Within r2SCAN+U shifted to the HSE06 gap, Ba3NiRuSbO9 (P-3m1) is found to have a static refractive index n(0) of 2.14, an ion-clamped dielectric constant of 4.59, a real part of the complex refractive index at 589 nm of 2.24, a zero-frequency electronic birefringence Δn(0) of 0.032, a Δn at 589 nm of 0.049 and an energy at which direct absorption first reaches 1 per micrometre of 2.85 eV.
Within r²SCAN, V2AuN (R-3m) is found to have a Fermi-level density of states of 0.42 per eV per atom.
Rb2KPu3O12 (R-3m) was studied in r²SCAN, where its absolute local spin moment on Pu including SOC equals 0.95 μ_B and its total ms (with SOC) equals 0.97 μB per formula unit.
ZrBi (P4/nmm) was studied in r2SCAN+rVV10, where its product of resistivity and electron mean free path along the least favourable axis equals 39.0 ×10⁻¹⁶ Ω m².
Within r2SCAN+U, Cu2AsO4 (P-1) is found to have a formation energy relative to the convex hull of 27 meV per atom and a theoretical density of 5.00 g cm⁻³.
BaGdAuSe2S (Cmcm) was studied in r2SCAN+rVV10 shifted to the HSE06 gap, where its refractive index na at 589 nm equals 2.98, its refractive index n along [010] at λ = 589 nm equals 2.89 and its refractive index nc at 589 nm equals 2.94.
Within r2SCAN+U, Sr2NiTaO6 (I4/m) is found to have a compression modulus of 159 GPa.
CoInSb (F-43m) was studied in r²SCAN, where its position of the reflectivity dip equals 450 nm and its minimum reflectance of the dip equals 38 %.
Y3Co8Zn (R3m) was studied in r²SCAN, where its logarithmic volume derivative of the magnetic moment equals 1.02 and its bulk modulus (K) equals 117 GPa.
Sr2Ni2Si (R-3m) was studied in r2SCAN+rVV10, where its reflectance (λ = 450 nm) equals 46 %, its reflectance (λ = 550 nm) equals 39 %, its reflectance (λ = 633 nm) equals 47 % and its reflectance (λ = 650 nm) equals 48 %.
ZrTiRh2Bi2 (Pm) was studied in r²SCAN, where its shortest Rh–Bi bond length equals 2.68 Å, its shortest Ti–Rh bond length equals 2.68 Å and its shortest Zr–Rh bond length equals 2.74 Å.
Sc5CoZn4 (P4/mmm) was studied in r²SCAN, where its Fermi-level density of states equals 0.64 per eV per atom.
Sr2InTaO6 (Fm-3m) was studied in r2SCAN + spin-orbit coupling, where its energy separation between the VBM and the split-off band equals 0.018 eV, its valence-band spin-splitting energy equals 0.00 meV, its k-linear spin-splitting coefficient of the valence band equals 0.00 eV Å, its conduction-electron spin splitting equals 0.00 meV and its spin-splitting strength α in the conduction band equals 0.00 eV Å.
Within r²SCAN, Na3Th(PO4)(P2O7) (P-1) is found to have an elastic tensor component C11 of 123 GPa, an elastic tensor component C12 of 43.2 GPa, an elastic tensor component C13 of 71.8 GPa, an elastic tensor component C22 of 104 GPa, an elastic tensor component C23 of 38.2 GPa and an elastic tensor component C33 of 102 GPa.
Hf2Ni (I4/mcm) was studied in r²SCAN, where its imaginary part of the dielectric constant due to interband transitions at 3 eV equals 12 and its imaginary part of the dielectric constant due to interband transitions at 5 eV equals 6.4.
Within r2SCAN+rVV10, NaTa2Te4 (C2/m) is found to have a N_5d(EF) of Ta in states/(eV·Ta atom) of 0.83, a N_5s(EF) of Te in states/(eV·Te atom) of 0.006 and a N_5p(EF) of Te in states/(eV·Te atom) of 0.21.
Within r2SCAN+rVV10, RbBaTaS4 (Pnma) is found to have a mean net atomic charge of Rb from Bader analysis of 0.84 e, a mean net atomic charge of Ba from Bader analysis of 1.54 e, a mean net atomic charge of Ta from Bader analysis of 2.05 e and a mean net atomic charge of S from Bader analysis of -1.11 e.
Within r2SCAN+rVV10, Pb2HgO2Cl2 (C2/m) is found to have a compression modulus of 41 GPa.
AgGa3Al (P6_3mc) was studied in r²SCAN, where its L* equals 96, its a* coordinate in CIELAB color space equals 0.00, its b* equals 1 and its colour coordinate C* (CIELAB) equals 1.
Within r²SCAN, FeNiAu (Imm2) is found to have a product of resistivity and electron mean free path along the least favourable axis of 10.8 ×10⁻¹⁶ Ω m² and a current spin polarization of 76 %.
CaRhGa4 (Pmma) was studied in r²SCAN, where its shortest Rh–Ga bond length equals 2.37 Å and its shortest Ca–Rh bond length equals 2.94 Å.
Au4In3 (I4/mmm) was studied in r²SCAN, where its per-atom electron population of the occupied Au(5d) states equals 9.7, its centroid of the occupied Au 5d PDOS (EF = 0) equals -4.67 eV, its per-atom electron population of the occupied In(5s) states equals 1.3, its centroid of the occupied In 5s PDOS (EF = 0) equals -5.59 eV, its per-atom electron population of the occupied In(5p) states equals 2.1 and its centroid of the occupied In 5p PDOS (EF = 0) equals -4.02 eV.
Within r2SCAN shifted to the HSE06 gap, Ba2GdTaO6 (Fm-3m) is found to have an energy at which direct absorption first reaches 10 per micrometre of 5.74 eV, an absorption coefficient at 589 nm from direct transitions of 0.00 per μm and a photovoltaic efficiency limit of a 0.5 μm film from direct optical transitions of 0.0 %.
Within r²SCAN, Mg3Pd2In2 (R-3m) is found to have a rigidity modulus of 28.1 GPa, an elastic modulus (E) of 75.1 GPa, a transverse contraction ratio of 0.34, a theoretical density of 6.37 g cm⁻³, a bulk modulus (K) of 72.2 GPa and a universal anisotropy index A^U of 0.86.